DFT results

r2SCAN run on Gd3Mg3AuTl2 (P-62m) finished: electrons per atom (filled shells, Gd 5d) = 2.2, band centre from the Fermi level (filled shells, Gd 5d) = -1.63 eV, electrons per atom (filled shells, Gd 4f) = 7.0, band centre from the Fermi level (filled shells, Gd 4f) = -5.64 eV, electrons per atom (filled shells, Au 5d) = 9.7, band centre from the Fermi level (filled shells, Au 5d) = -4.91 eV
r²SCAN+U run on LaNiTeO6 (C2) finished: electrons per atom (filled shells, La 5d) = 1.0, band centre from the valence band top (filled shells, La 5d) = -3.36 eV, electrons per atom (filled shells, La 4f) = 0.2, band centre from the valence band top (filled shells, La 4f) = -2.22 eV, electrons per atom (filled shells, Ni 3d) = 8.0, band centre from the valence band top (filled shells, Ni 3d) = -3.34 eV
r2SCAN run on SrAu4ZnIn (I-4m2) finished: electrons per atom (filled shells, Au 5d) = 9.8, band centre from the Fermi level (filled shells, Au 5d) = -4.71 eV, electrons per atom (filled shells, Zn 3d) = 10, band centre from the Fermi level (filled shells, Zn 3d) = -7.71 eV, electrons per atom (filled shells, In 5s) = 1.4, band centre from the Fermi level (filled shells, In 5s) = -6.30 eV
r2SCAN run on CaIrGa2Al2 (Pmma, no. 51) finished: electrons per atom (filled shells, Al 3p) = 2.1, band centre from the Fermi level (filled shells, Al 3p) = -4.03 eV
r2SCAN run on Sc3Hf2TaN6 (C2/m, no. 12) finished: electrons per atom (filled shells, Sc 3d) = 1.6, band centre from the Fermi level (filled shells, Sc 3d) = -4.22 eV, electrons per atom (filled shells, Hf 5d) = 2.3, band centre from the Fermi level (filled shells, Hf 5d) = -4.92 eV, electrons per atom (filled shells, Ta 5d) = 3.2, band centre from the Fermi level (filled shells, Ta 5d) = -4.38 eV
r2SCAN run on AuAs2 (C2/c) finished: electrons per atom (filled shells, Au 5d) = 9.5, band centre from the Fermi level (filled shells, Au 5d) = -4.99 eV, electrons per atom (filled shells, As 4s) = 1.8, band centre from the Fermi level (filled shells, As 4s) = -11.48 eV, electrons per atom (filled shells, As 4p) = 3.4, band centre from the Fermi level (filled shells, As 4p) = -4.23 eV
r²SCAN+rVV10 run on C18H12N2O4 (C2/c, no. 15) finished: electrons per atom (filled shells, C 2p) = 2.8, band centre from the valence band top (filled shells, C 2p) = -4.38 eV, electrons per atom (filled shells, H 1s) = 0.7, band centre from the valence band top (filled shells, H 1s) = -5.38 eV, electrons per atom (filled shells, O 2p) = 4.3, band centre from the valence band top (filled shells, O 2p) = -3.57 eV
r²SCAN+U+rVV10 run on Rb3NaMnCl6 (R-3m, no. 166) finished: electrons per atom (filled shells, Rb 4p) = 6.0, band centre from the valence band top (filled shells, Rb 4p) = -9.70 eV, electrons per atom (filled shells, Mn 3d) = 5.2, band centre from the valence band top (filled shells, Mn 3d) = -2.72 eV, electrons per atom (filled shells, Cl 3p) = 5.7, band centre from the valence band top (filled shells, Cl 3p) = -1.94 eV
r²SCAN+rVV10 run on Tl5PuSe4 (C2/m) finished: electrons per atom (filled shells, Tl 6s) = 1.7, band centre from the valence band top (filled shells, Tl 6s) = -5.15 eV, electrons per atom (filled shells, Tl 6p) = 1.1, electrons per atom (filled shells, Pu 6d) = 2.0, electrons per atom (filled shells, Pu 5f) = 5.3, band centre from the valence band top (filled shells, Pu 5f) = -0.50 eV
r2SCAN run on CsAsP2O8 (P-3, no. 147) finished: electrons per atom (filled shells, Cs 5p) = 6.0, band centre from the valence band top (filled shells, Cs 5p) = -5.13 eV, electrons per atom (filled shells, As 4s) = 0.6, band centre from the valence band top (filled shells, As 4s) = -11.61 eV, electrons per atom (filled shells, As 4p) = 1.2, band centre from the valence band top (filled shells, As 4p) = -7.87 eV
r2SCAN run on Ba2ZnSbO6 (R-3m, no. 166) finished: electrons per atom (filled shells, Sb 5p) = 1.1, band centre from the valence band top (filled shells, Sb 5p) = -4.00 eV, electrons per atom (filled shells, O 2p) = 5.2, band centre from the valence band top (filled shells, O 2p) = -1.81 eV
r2SCAN run on Ba2Au4Ge3Sb (P-4m2) finished: electrons per atom (filled shells, Ba 5p) = 6.0, band centre from the Fermi level (filled shells, Ba 5p) = -13.53 eV, electrons per atom (filled shells, Au 5d) = 9.6, band centre from the Fermi level (filled shells, Au 5d) = -4.85 eV, electrons per atom (filled shells, Ge 4s) = 1.7, band centre from the Fermi level (filled shells, Ge 4s) = -8.29 eV
r²SCAN+U run on Ca2MnNpO6 (R-3, no. 148) finished: electrons per atom (filled shells, O 2p) = 4.9, band centre from the valence band top (filled shells, O 2p) = -3.58 eV
r2SCAN run on BaHgIn3 (I4mm, no. 107) finished: electrons per atom (filled shells, Ba 5p) = 6.0, band centre from the Fermi level (filled shells, Ba 5p) = -14.14 eV, electrons per atom (filled shells, Hg 5d) = 9.9, band centre from the Fermi level (filled shells, Hg 5d) = -7.78 eV, electrons per atom (filled shells, In 5s) = 1.3, band centre from the Fermi level (filled shells, In 5s) = -5.40 eV
r2SCAN run on PtCu6Ga2 (C2/c, no. 15) finished: electrons per atom (filled shells, Ga 4p) = 2.6, band centre from the Fermi level (filled shells, Ga 4p) = -4.30 eV
r2SCAN run on Sc2MgZrN (P4/mmm, no. 123) finished: electrons per atom (filled shells, Sc 3d) = 1.8, band centre from the Fermi level (filled shells, Sc 3d) = -1.56 eV, electrons per atom (filled shells, Zr 4d) = 3.1, band centre from the Fermi level (filled shells, Zr 4d) = -1.59 eV, electrons per atom (filled shells, N 2p) = 4.2, band centre from the Fermi level (filled shells, N 2p) = -4.40 eV
r²SCAN+U+rVV10 run on VOI (Pmmn, no. 59) finished: electrons per atom (filled shells, V 3d) = 3.2, band centre from the valence band top (filled shells, V 3d) = -2.61 eV, electrons per atom (filled shells, O 2p) = 5.0, band centre from the valence band top (filled shells, O 2p) = -4.96 eV, electrons per atom (filled shells, I 5p) = 5.3, band centre from the valence band top (filled shells, I 5p) = -2.62 eV
r2SCAN run on CsIn3O5 (Pnma, no. 62) finished: electrons per atom (filled shells, O 2p) = 5.0, band centre from the valence band top (filled shells, O 2p) = -1.68 eV
r²SCAN+U+rVV10 run on KPbMnCl5 (C2/c, no. 15) finished: electrons per atom (filled shells, K 3p) = 6.0, band centre from the valence band top (filled shells, K 3p) = -12.09 eV, electrons per atom (filled shells, Pb 6s) = 2.0, band centre from the valence band top (filled shells, Pb 6s) = -5.91 eV, electrons per atom (filled shells, Pb 6p) = 1.2, electrons per atom (filled shells, Mn 3d) = 5.2
r2SCAN run on Mn2Ni4GaAl (P4/mmm, no. 123) finished: electrons per atom (filled shells, Mn 3d) = 5.6, band centre from the Fermi level (filled shells, Mn 3d) = -3.02 eV, electrons per atom (filled shells, Ni 3d) = 8.9, band centre from the Fermi level (filled shells, Ni 3d) = -2.54 eV, electrons per atom (filled shells, Ga 4s) = 1.3, band centre from the Fermi level (filled shells, Ga 4s) = -7.79 eV
r2SCAN run on FeCoNiPt (Pmmm) finished: electrons per atom (filled shells, Fe 3d) = 6.6, band centre from the Fermi level (filled shells, Fe 3d) = -3.39 eV, electrons per atom (filled shells, Co 3d) = 7.7, band centre from the Fermi level (filled shells, Co 3d) = -2.50 eV, electrons per atom (filled shells, Ni 3d) = 8.8, band centre from the Fermi level (filled shells, Ni 3d) = -2.01 eV
r2SCAN run on LaNiSb (P-6m2, no. 187) finished: electrons per atom (filled shells, La 5d) = 2.1, band centre from the Fermi level (filled shells, La 5d) = -2.42 eV, electrons per atom (filled shells, La 4f) = 0.2, band centre from the Fermi level (filled shells, La 4f) = -1.57 eV, electrons per atom (filled shells, Ni 3d) = 9.0, band centre from the Fermi level (filled shells, Ni 3d) = -1.48 eV
r2SCAN run on HfMnGa2 (P4/mmm, no. 123) finished: electrons per atom (filled shells, Ga 4p) = 2.3, band centre from the Fermi level (filled shells, Ga 4p) = -3.49 eV
r2SCAN run on YAgSn3 (Pbcm, no. 57) finished: electrons per atom (filled shells, Sn 5p) = 2.7, band centre from the Fermi level (filled shells, Sn 5p) = -2.65 eV
r²SCAN+U run on LiTl3Mn2Cl9 (P-3m1) finished: electrons per atom (filled shells, Tl 6s) = 2.0, band centre from the Fermi level (filled shells, Tl 6s) = -3.36 eV, electrons per atom (filled shells, Tl 6p) = 0.7, electrons per atom (filled shells, Mn 3d) = 5.1, band centre from the Fermi level (filled shells, Mn 3d) = -3.71 eV, electrons per atom (filled shells, Cl 3p) = 5.5
r2SCAN run on SrIr2Ga9 (P6/mmm, no. 191) finished: electrons per atom (filled shells, Ir 5d) = 8.0, band centre from the Fermi level (filled shells, Ir 5d) = -3.99 eV, electrons per atom (filled shells, Ga 4s) = 1.1, band centre from the Fermi level (filled shells, Ga 4s) = -6.86 eV, electrons per atom (filled shells, Ga 4p) = 2.1, band centre from the Fermi level (filled shells, Ga 4p) = -4.08 eV
r2SCAN run on SrLaNi4Si2 (P-6m2) finished: electrons per atom (filled shells, La 5d) = 2.1, band centre from the Fermi level (filled shells, La 5d) = -2.50 eV, electrons per atom (filled shells, La 4f) = 0.2, band centre from the Fermi level (filled shells, La 4f) = -1.83 eV, electrons per atom (filled shells, Ni 3d) = 8.9, band centre from the Fermi level (filled shells, Ni 3d) = -2.04 eV
r2SCAN run on KNa3Cd4F12 (Im-3, no. 204) finished: electrons per atom (filled shells, K 3p) = 6.0, band centre from the valence band top (filled shells, K 3p) = -10.63 eV, electrons per atom (filled shells, Cd 4d) = 9.9, band centre from the valence band top (filled shells, Cd 4d) = -4.99 eV, electrons per atom (filled shells, F 2p) = 5.8, band centre from the valence band top (filled shells, F 2p) = -1.89 eV
r2SCAN run on CaAu5Al2 (Immm, no. 71) finished: electrons per atom (filled shells, Au 5d) = 9.7, band centre from the Fermi level (filled shells, Au 5d) = -4.95 eV, electrons per atom (filled shells, Al 3p) = 2.5, band centre from the Fermi level (filled shells, Al 3p) = -3.77 eV
r²SCAN+U+rVV10 run on KTl2CrCl6 (P2_1/c, no. 14) finished: electrons per atom (filled shells, K 3p) = 6.0, band centre from the valence band top (filled shells, K 3p) = -11.95 eV, electrons per atom (filled shells, Tl 6s) = 1.9, band centre from the valence band top (filled shells, Tl 6s) = -2.94 eV, electrons per atom (filled shells, Tl 6p) = 0.7, electrons per atom (filled shells, Cr 3d) = 4.4
r2SCAN run on Bi(SeO3)Br (P2_12_12_1, no. 19) finished: electrons per atom (filled shells, Bi 6s) = 1.9, band centre from the valence band top (filled shells, Bi 6s) = -8.32 eV, electrons per atom (filled shells, Bi 6p) = 1.4, band centre from the valence band top (filled shells, Bi 6p) = -3.37 eV, electrons per atom (filled shells, Se 4p) = 2.1, band centre from the valence band top (filled shells, Se 4p) = -4.68 eV
r2SCAN run on NiCu6Zn5 (Immm, no. 71) finished: electrons per atom (filled shells, Ni 3d) = 9.1, band centre from the Fermi level (filled shells, Ni 3d) = -1.45 eV, electrons per atom (filled shells, Cu 3d) = 9.8, band centre from the Fermi level (filled shells, Cu 3d) = -3.33 eV, electrons per atom (filled shells, Zn 3d) = 10, band centre from the Fermi level (filled shells, Zn 3d) = -7.77 eV